crystal	case	method	remark	¹⁷O C_Q [MHz]
amorphous InGaZnO₄ with a low mass density of 5.53 g cm⁻³	O atom (bonded to 1 In, 1 Ga and 2 Zn; to 1 Ga and 2 Zn without the defect; 3.56 Å from the defect) at an O vacancy (charge +2; the missing O was bonded to 1 In, 2 Ga and 1 Zn; nearest metals In at 2.4 Å, Ga at 2.5 Å, Zn at 2.5 Å, Ga at 2.7 Å and Ga at 3.3 Å)	HSE06 on r2SCAN geometries	such values missed their lab check; a learned potential made the glass	5.08